First-principles data

| Compound | Case | Method | Remark | Result |
|---|---|---|---|---|
| SiH(NMe2)3 adsorbed on fluorinated monoclinic HfO2(001), with 7.6 bridging F per nm² | coverage 0.95 per nm², intact | r2SCAN+rVV10 | partly dissociated, with a bond stretched by over 18%; one of several forms of this termination; the surface is metastable, as it has a lower form | E_def(surface) 1.80 eV; E_def(adsorbate) 4.33 eV; interaction energy (E_int) of the distorted fragments, adsorbate and surface -7.93 eV; non-local van der Waals contribution to the adsorption energy -0.91 eV |
| Cl* on clean RuO2(110) | at an adsorbate coverage of 0.85 per square nanometre | r2SCAN+rVV10 | the slab's magnetism is unchecked; the slab's magnetism is probably much exaggerated | E_def(surface) 0.28 eV; interaction energy (E_int) of the distorted fragments, adsorbate and surface -3.26 eV; non-local van der Waals contribution to the adsorption energy -0.18 eV; ΔZPE of adsorption 0.03 eV; largest harmonic wavenumber of the adsorbed species 356 1/cm |
| HI/α-quartz SiO2(0001), geminal silanol density 9.7 nm⁻² | molecular adsorption, coverage 0.70 nm⁻² | r2SCAN+rVV10 | - | E_def(surface) 0.02 eV; E_def(adsorbate) 0.00 eV; interaction energy (E_int) of the distorted fragments, adsorbate and surface -0.27 eV; non-local van der Waals contribution to the adsorption energy -0.14 eV; ΔZPE of adsorption 0.03 eV; largest harmonic wavenumber of the adsorbed species 2250 1/cm |
| InMe3 adsorbed on Si(100)-(2×1), with one Cl on each dimer atom | coverage 0.85 per nm², intact | r2SCAN+rVV10 | at best metastable, as a reacted form is lower in r2SCAN+rVV10 | E_def(surface) 0.01 eV; E_def(adsorbate) 0.00 eV; interaction energy (E_int) of the distorted fragments, adsorbate and surface -0.43 eV; non-local van der Waals contribution to the adsorption energy -0.26 eV |
| SiMe3(NMe2) adsorbed on fluorinated bixbyite Y2O3(111), with 3.1 bridging F per nm² | molecular adsorption, coverage 0.52 nm⁻² | r2SCAN+rVV10 | - | E_def(surface) 0.11 eV; E_def(adsorbate) 0.20 eV; interaction energy (E_int) of the distorted fragments, adsorbate and surface -1.52 eV; non-local van der Waals contribution to the adsorption energy -0.53 eV |
| HBr on a Ge(100)-(2×1) slab whose dimer atoms each carry one Cl | molecular adsorption, coverage 0.78 nm⁻² | r2SCAN+rVV10 | - | E_def(surface) 0.00 eV; E_def(adsorbate) 0.00 eV; interaction energy (E_int) of the distorted fragments, adsorbate and surface -0.17 eV; non-local van der Waals contribution to the adsorption energy -0.09 eV; ΔZPE of adsorption 0.02 eV; largest harmonic wavenumber of the adsorbed species 2603 1/cm |
| TiCl4 on the bare (111) surface of bixbyite In2O3 | molecular adsorption, coverage 0.56 nm⁻² | r2SCAN+rVV10 | partly dissociated, with a bond stretched by over 18%; at best metastable, as a reacted form is lower in r2SCAN+rVV10; a bond of the surface opens | E_def(surface) 2.24 eV; E_def(adsorbate) 3.35 eV; interaction energy (E_int) of the distorted fragments, adsorbate and surface -8.09 eV; non-local van der Waals contribution to the adsorption energy -0.50 eV; ΔZPE of adsorption 0.03 eV; largest harmonic wavenumber of the adsorbed species 753 1/cm |
| H2O adsorbate on a hydroxylated TiO2(001) anatase surface with a terminal OH coverage of 4.7 per nm² | molecular adsorption, coverage 0.78 nm⁻² | r2SCAN+rVV10 | the real surface's reconstruction is left out | E_def(surface) 0.15 eV; E_def(adsorbate) 0.02 eV; interaction energy (E_int) of the distorted fragments, adsorbate and surface -0.88 eV; non-local van der Waals contribution to the adsorption energy -0.08 eV; ΔZPE of adsorption 0.10 eV; largest harmonic wavenumber of the adsorbed species 3852 1/cm |